{"formula": "4H-SiC", "sg": "P63mc", "case": "interstitial H next to interstitial H, 4H polytype, charge -1, spin 1/2, about C1 symmetry, nucleus: H with 4 Si at 1.79 to 1.83 Å, part of the defect, 3.81 Å from the atom with the most spin", "xc": "HSE06", "remark": "this charge is never the stable one", "smallest-magnitude principal value of the ¹H hyperfine tensor [MHz]": 16.7, "intermediate-magnitude principal value of the ¹H hyperfine tensor [MHz]": 17.2, "¹H A-tensor principal component of greatest magnitude [MHz]": 20.3}